Calculated properties

## single added Rh atom in borophosphosilicate glass of composition B:P:Si = 3:2:14, mean over cells' lowest sites
DD-PBE0 on r²SCAN geometries results
remark: not checked against measurements; the glass is a bond-switching model
ε(+3/+2) − E$_{v}$: 0.67 eV
ε(+2/+1) − E$_{v}$: 3.15 eV
ε(+1/0) − E$_{v}$: 6.78 eV
ε(0/−1) − E$_{v}$: 6.81 eV

## rock-salt MgO, substitutional boron impurity at the oxygen site (BO)
G0W0 from r²SCAN + r²SCAN relaxation energies results
remark: an unsure finite-size correction; the host's gap may be too narrow; not converged with the cell's size; not checked against measurements
ε(+4/+3) − E$_{v}$: 2.47 eV

## Ga$_{7}$AlAs$_{8}$ (space group F-43m), substitutional iridium impurity at the aluminum site (IrAl), an ordered alloy
r²SCAN with HSE06 band edges results
remark: spin-orbit coupling matters here, and is left out; less sure for a partly filled d or f shell; a charge may not be stable
ε(−1/−2) − E$_{v}$: 1.48 eV
E$_{c}$ − ε(−1/−2): 0.00 eV

## hexagonal La$_{2}$O$_{3}$, defect pair of a substitutional hafnium impurity at the lanthanum site and a substitutional zirconium impurity at the lanthanum site (HfLa–ZrLa), in its lowest form at each charge
HSE06 results
remark: not checked against measurements
ε(+2/0) − E$_{v}$: 4.54 eV
pressure coefficient of the (+2/0) charge transition level with respect to the valence band edge: 14 meV/GPa
pressure derivative of the (+2/0) level depth below the conduction-band minimum: -9 meV/GPa

## monoclinic HfO2 (space group P21/c), Ba on Hf's site next to F on O's site, in its lowest form at each charge
HSE06 results
remark: its two charges lie on unlike sites or axes; not checked against measurements
ε(−1/−3) − E$_{v}$: 5.63 eV
pressure coefficient of the (-1/-3) charge transition level with respect to the valence band edge: 4 meV/GPa
pressure derivative of the (-1/-3) level depth below the conduction-band minimum: -3 meV/GPa

## C-type Y$_{2}$O$_{3}$, defect pair of a substitutional calcium impurity at the yttrium site and an oxygen monovacancy (CaY–VO), in its lowest form at each charge
HSE06 results
remark: not checked against measurements
ε(+1/0) − E$_{v}$: 3.47 eV
pressure coefficient of the (+1/0) charge transition level with respect to the valence band edge: -7 meV/GPa
pressure derivative of the (+1/0) level depth below the conduction-band minimum: 36 meV/GPa

## anosovite-type Ta$_{3}$N$_{5}$, substitutional cobalt impurity at the tantalum site (CoTa), on the 4c site with 6 N neighbours at a mean 2.08 Å
HSE06 results
remark: less sure for a partly filled d or f shell; this method missed its lab check
ε(+4/+3) − E$_{v}$: 0.76 eV
E$_{c}$ − ε(+4/+3): 1.51 eV

## zircon-type ZrSiO$_{4}$, defect pair of a substitutional aluminum impurity at the silicon site and a hydrogen interstitial (Al$_\text{Si}$–H$_\text{i}$), in its lowest form at each charge
HSE06 results
remark: the pair may not be bound; not checked against measurements
ε(0/−2) − E$_{v}$: 5.23 eV
pressure coefficient of the (0/-2) charge transition level with respect to the valence band edge: 11 meV/GPa
pressure derivative of the (0/-2) level depth below the conduction-band minimum: 17 meV/GPa

## 4H-SiC, defect pair of a substitutional boron impurity at the carbon site and a substitutional magnesium impurity at the silicon site (BC–MgSi), on the hexagonal site of C and the hexagonal site of Si, net spin 0 μB at charge +3 and 1 μB at charge +2, in a metastable form at charge +2
HSE06 results
remark: it has rearranged away from the named sites; the same atoms are lower as another defect; one charge is never the lowest (negative U)
ε(+3/+2) − E$_{v}$: 1.31 eV
E$_{c}$ − ε(+3/+2): 1.83 eV

## hexagonal GeO$_{2}$, defect pair of a substitutional nitrogen impurity at the oxygen site and a substitutional nitrogen impurity at the oxygen site (NO–NO), in its lowest form at each charge
HSE06 results
remark: not checked against measurements
ε(+1/0) − E$_{v}$: 3.13 eV
pressure coefficient of the (+1/0) charge transition level with respect to the valence band edge: 23 meV/GPa
pressure derivative of the (+1/0) level depth below the conduction-band minimum: 33 meV/GPa

## cubic SrTiO$_{3}$, substitutional scandium impurity at the titanium site (ScTi)
DD-RSH-CAM results
remark: less sure for a partly filled d or f shell; set by a bond between the host's own atoms, which hardly bind the guest; this method missed its lab check
ε(+1/−1) − E$_{v}$: 0.98 eV
E$_{c}$ − ε(+1/−1): 3.29 eV

## interstitial Sn in amorphous Ta$_{2}$O$_{5}$, mean over cells' lowest sites
HSE06 on r²SCAN geometries results
remark: not checked against measurements; a learned potential made the glass
ε(+4/+2) − E$_{v}$: 2.28 eV

## InAlP2 (space group P-4m2), Mg on In's site
HSE06 results
remark: may be too deep; not checked against measurements
ε(0/−1) − E$_{v}$: 0.21 eV
E$_{c}$ − ε(0/−1): 2.06 eV

## Mg$_{3}$CdTe$_{4}$ (space group P-43m), substitutional tantalum impurity at the cadmium site (TaCd), an ordered alloy
G0W0 from r²SCAN + r²SCAN+rVV10 relaxation energies results
remark: spin-orbit coupling matters here, and is left out; less sure for a partly filled d or f shell; a charge may not be stable; an unsure finite-size correction; the host's gap may be too narrow; not converged with the cell's size; not checked against measurements
ε(+3/+2) − E$_{v}$: 0.56 eV

## B-Nb$_{2}$O$_{5}$, substitutional bismuth impurity at the niobium site (BiNb)
r²SCAN with HSE06 band edges results
remark: spin-orbit coupling matters here, and is left out; the host's gap is unsure
ε(0/−2) − E$_{v}$: 2.34 eV
E$_{c}$ − ε(0/−2): 1.72 eV

## interstitial Mn in amorphous Si$_{3}$N$_{4}$, mean over cells' lowest sites
DD-PBE0 on r²SCAN geometries results
remark: not checked against measurements; a learned potential made the glass; the guest binds to a flaw of the glass in some cells; charge or spin leaves the guest in some cells
ε(+3/+2) − E$_{v}$: 0.31 eV

## an adatom of Pt on free-standing monolayer 1T-ZrS2
r²SCAN+rVV10 results
remark: at one charge the adatom has sunk in, nearly as a split interstitial; such values missed their lab check
ε(+2/0) − E$_{v}$: 0.08 eV
E$_{c}$ − ε(+2/0): 1.46 eV
(+2/0) transition level referenced to vacuum: -6.72 eV

## tungstenite (WS$_{2}$) (space group P6$_{3}$/mmc), substitutional sodium impurity at the tungsten site (NaW)
DD-RSH-CAM results
remark: a charge may not be stable
ε(−2/−3) − E$_{v}$: 1.62 eV
E$_{c}$ − ε(−2/−3): 0.00 eV

## β-Ga$_{2}$O$_{3}$, substitutional antimony impurity at the gallium site (SbGa), on the Ga site with 6 O neighbours at a mean 2.00 Å, net spin 0 μB at charge +2 and 1 μB at charge +1
HISS results
remark: one charge is never the lowest (negative U); this method missed its lab check
ε(+2/+1) − E$_{v}$: 4.66 eV
E$_{c}$ − ε(+2/+1): 0.73 eV

## Ge-I, substitutional technetium (TcGe), net spin 1 μB at charge 0 and 0 μB at charge -1
DD-r²SCAN results
ε(0/−1) − E$_{v}$: 0.06 eV
E$_{c}$ − ε(0/−1): 0.64 eV

## interstitial O in non-crystalline InGaZnO$_{4}$, at a site where it rests at charge 0 as a peroxide ion, with O bonded to Ga at 1.98 Å, Zn at 2.23 Å, In at 2.25 Å, and O bonded to Ga at 1.97 Å, Zn at 2.43 Å
r²SCAN results
remark: a learned potential made the glass; not checked against measurements, and a related check on crystals missed; one site in one model
ε(0/−2) − E$_{v}$: 0.14 eV

## macedonite (O$_{3}$PbTi), Er on the Pb site
r²SCAN with HSE06 band edges + a polaron self-interaction correction results
remark: the host's gap is unsure; this method missed its lab check; 4f levels left out
ε(+1/0) − E$_{v}$: 2.96 eV
E$_{c}$ − ε(+1/0): 0.09 eV

## ZnTe (space group F-43m), substitutional tin impurity at the zinc site (SnZn), net spin 0 μB at charge +2 and 1 μB at charge +1
r²SCAN results
remark: this method missed its lab check
ε(+2/+1) − E$_{v}$: 0.40 eV
E$_{c}$ − ε(+2/+1): 1.40 eV

## β-Si$_{3}$N$_{4}$, defect pair of a substitutional boron impurity at the silicon site and a substitutional carbon impurity at the silicon site (BSi–CSi), net spin 2 μB at charge +1 and 1 μB at charge 0, in a metastable form at charge 0
HISS results
remark: this method missed its lab check
ε(+1/0) − E$_{v}$: 1.30 eV
E$_{c}$ − ε(+1/0): 5.33 eV

## single Sc interstitial in amorphous sp² BN, mean over cells' lowest sites
r²SCAN+rVV10 on r²SCAN geometries results
remark: not checked against measurements; the glass is a bond-switching model; charge or spin leaves the guest in some cells; the guest binds to a flaw of the glass in some cells; inside a band
ε(+3/+2) − E$_{v}$: -0.63 eV

## anatase (TiO$_{2}$), substitutional chromium impurity at the titanium site (CrTi), net spin 1 μB at charge +3 and 2 μB at charge +2
DD-r²SCAN results
remark: the same atoms are lower as another defect; the spin is unsure; the host itself traps this carrier about as well
ε(+3/+2) − E$_{v}$: 0.74 eV
E$_{c}$ − ε(+3/+2): 3.23 eV

## wurtzite BeO (space group P63mc), interstitial Ta
r²SCAN with HSE06 band edges results
remark: a lower state may be missing; spin-orbit coupling matters here, and is left out; less sure for a partly filled d or f shell; a charge may not be stable; the host's gap may be too narrow
ε(0/−1) − E$_{v}$: 7.00 eV
E$_{c}$ − ε(0/−1): 2.57 eV

## MgAl2O4 spinel (space group Fd-3m), interstitial Au
G0W0 from r²SCAN + r²SCAN relaxation energies results
remark: a lower state may be missing; spin-orbit coupling matters here, and is left out; less sure for a partly filled d or f shell; an unsure finite-size correction; the carriers may be the host's own; a charge may not be stable; the host's gap may be too narrow; not converged with the cell's size; not checked against measurements
ε(+4/+3) − E$_{v}$: 0.54 eV

## an extra Tl atom in fluorosilicate glass (SiOF) with 7% F, mean over cells' lowest sites
r²SCAN results
remark: not checked against measurements; the glass is a bond-switching model
ε(+1/0) − E$_{v}$: 5.34 eV

## zinc-blende GaP (space group F-43m), substitutional cobalt impurity at the gallium site (CoGa), net spin 2 μB at charge 0 and 3 μB at charge -1
HSE06 results
remark: depends on the cell's size
ε(0/−1) − E$_{v}$: 0.16 eV
E$_{c}$ − ε(0/−1): 2.10 eV
lab value: GaP (F-43m): defect level above the valence band 0.4 eV (for Co, acceptor, approximate), defect level below the conduction band 0.33 eV (for Co, acceptor, one of two levels)

## GaAl$_{3}$P$_{4}$ (space group P-43m), substitutional niobium impurity at the gallium site (NbGa), an ordered alloy
G0W0 from r²SCAN + r²SCAN relaxation energies results
remark: less sure for a partly filled d or f shell; not converged with the cell's size; not checked against measurements
ε(+2/+1) − E$_{v}$: 0.59 eV

## MgZnSe$_{2}$ (space group P-4m2), substitutional boron impurity at the selenium site (BSe), an ordered alloy
r²SCAN+rVV10 with HSE06 band edges results
remark: the host's gap may be too narrow
ε(0/−1) − E$_{v}$: 1.47 eV
E$_{c}$ − ε(0/−1): 1.47 eV